crystal	case	method	remark	result
AlH(CH3)I* → AlH(CH3)* + I* step on a η2-CuAl(001) slab with Al/Cu termination, Miller indices referred to axes b < c < a	-	RPBE//rev-vdW-DF2	this method puts whole depositions too far uphill	surface reaction energy ΔE, each adsorbate in its own cell -0.12 eV
Ni(111) + 1.2 Br nm⁻² (terrace)	etch step *NiBr + *Br → NiBr2(g) (the Ni is an adatom, and takes Br from the terrace), 0.83 nm² cell	r2SCAN+rVV10	not checked against measurements; the open-shell product is less sure	ΔE to the separated products 3.39 eV; energy of the desorbed gaseous product relative to its adsorbed state 3.49 eV
SiH3Cl(ads) → SiH2Cl(ads) + H(ads) on tetragonal WSi2(112) (Si termination, Si precoverage 9.6 nm⁻²)	1.24 nm² cell	RPBE//rev-vdW-DF2	not checked against measurements; the surface itself rearranges	surface reaction energy ΔE, each adsorbate in its own cell -0.90 eV
loss of CH3 from adsorbed Al(acac)(CH3), giving Al(acac)* and CH3*, on Pt(111)	acac: acetylacetonate	optB88-vdW//rev-vdW-DF2	this method puts whole depositions too far uphill	surface reaction energy ΔE, each adsorbate in its own cell -0.34 eV
fluorosilicate glass (SiOF) with 7% F (modelled as Si36F8O68)	reaction Si-O + HBr → Si-Br + H-O of one molecule with one Si-O bond, at one 1.59 Å bond picked as typical, with the attacked Si bonded to 1 F and 3 O, and the leaving O to 2 Si at an angle of 153° to the bond	rev-vdW-DF2 on r2SCAN+rVV10 geometries	the same calculation in r2SCAN+rVV10 missed its lab check on reaction energies; the glass is a bond-switching model; the attacked bond doesn't fully break	reaction energy relative to the gas-phase molecule and the pristine glass (negative = exothermic) 1.04 eV
hydroxylated monoclinic HfO2(-111), with 2.3 terminal OH and 2.3 bridging OH per nm²	reaction O-H* + BCl3 → O-BCl2* + HCl (first ligand exchange), 1.31 nm² cell	rev-vdW-DF2//r2SCAN+rVV10	not checked against measurements	energy of reaction ΔEr (reactants and products both separated) -1.03 eV; reaction energy ΔE at the best site sampled, with reactants and products at infinite separation -1.96 eV; ΔE_rxn from separated reactants to products still adsorbed on the surface -1.59 eV; energy change on desorption of the product molecule (adsorbed → gas) 0.55 eV
reaction Mo(CH3)Cl4* + H* → MoCl4* + CH4* on the Mo(111) surface	-	optB88-vdW//rev-vdW-DF2	this method puts whole depositions too far uphill	surface reaction energy ΔE, each adsorbate in its own cell 0.30 eV
*Hf(NH2)I3 → *Hf(NH2)I2 + *I on the Hf/N-terminated HfN(100) facet	-	optB88-vdW//rev-vdW-DF2	this method puts whole depositions too far uphill	surface reaction energy ΔE, each adsorbate in its own cell 0.53 eV
a-SiOₓ (x = 1.75, Si40O70 model)	reaction Si-Si + HCl → Si-Cl + H-Si of one molecule with one Si-Si bond, at one 2.34 Å bond picked as typical, with the attacked Si bonded to 3 O and 1 Si, and the leaving Si to 3 O and 1 Si at angles of 102°, 115° and 120° to the bond	rev-vdW-DF2 on r2SCAN+rVV10 geometries	the same calculation in r2SCAN+rVV10 missed its lab check on reaction energies; the glass is a bond-switching model	reaction energy relative to the gas-phase molecule and the pristine glass (negative = exothermic) 0.12 eV
otherwise Cl-covered Ge(001)-2×1	reaction Cl* + H* → HCl(g) (recombinative desorption) at the two atoms of one dimer (Ge-Cl and Sn-H), 2.56 nm² cell	HSE06-D3(BJ)//r2SCAN+rVV10 with a ωB97M-V cluster correction	not checked against measurements	reaction energy including product desorption 1.58 eV; reaction energy with products still adsorbed 0.86 eV; energy needed to release the adsorbed product into the gas phase 0.73 eV
reaction Ru(acac)2(CO)2* → Ru(acac)(CO)2* + acac* on Al/Ru-terminated RuAl(110)	acac: acetylacetonate	rev-vdW-DF2	this method puts whole depositions too far uphill	surface reaction energy ΔE, each adsorbate in its own cell -1.62 eV
surface reaction Ti(cyclo[CCHCHCHCH])(ads) → Ti(ads) + cyclo[CCHCHCHCH](ads) on Ti5Si3(0001) (Si/Ti termination)	-	RPBE//rev-vdW-DF2	this method puts whole depositions too far uphill; the program warned about an electronic state	surface reaction energy ΔE, each adsorbate in its own cell 0.55 eV
H-terminated Si(100)-(2×1) (one H per dimer atom)	etch step (*Si)2(*SiH)SiH + OH(g) → (*Si)2(*SiH)Si• + H2O(g) (OH• taking H), 1.18 nm² cell	HSE06-D3(BJ)//r2SCAN+rVV10	not checked against measurements	energy of reaction for infinitely separated reactants and products -1.82 eV; E(adsorbed products) − E(separated reactants) -2.05 eV; energy required to desorb the volatile reaction product 0.24 eV
reaction CH2C(O)CHC(CH2)O* + O* → CH2C(O)CHC(CH)O* + OH* on the Ir(100) surface	-	optB88-vdW//rev-vdW-DF2	not checked against measurements	surface reaction energy ΔE, each adsorbate in its own cell -0.02 eV
(0001)-oriented beta-Si3N4 with surface concentrations of 6.0 NH2/nm2 and 6.0 NH/nm2	reaction N-SiH2(NEt2)* + NH2 → N-SiH2(NEtCHMe)* + NH3 (hydrogen abstraction by a radical; following N-H* + SiH2(NEt2)2 → N-SiH2(NEt2)* + HNEt2; the grafted Si is bonded to one NH of the surface), 1.50 nm² cell	HSE06-D3(BJ)//r2SCAN+rVV10 with a ωB97M-V cluster correction	not checked against measurements	energy of reaction ΔEr (reactants and products both separated) -0.77 eV; ΔE_rxn from separated reactants to products still adsorbed on the surface -0.91 eV; energy change on desorption of the product molecule (adsorbed → gas) 0.14 eV
MeCp–SiI2 bond breaking, cyclo[C(CH3)(SiI2)CHCHCHCH]* → (MeCp)* + SiI2*, on Si-terminated HfSi (210) (lattice parameters b < c < a)	-	r2SCAN+rVV10//rev-vdW-DF2	not checked against measurements	surface reaction energy ΔE, each adsorbate in its own cell -0.57 eV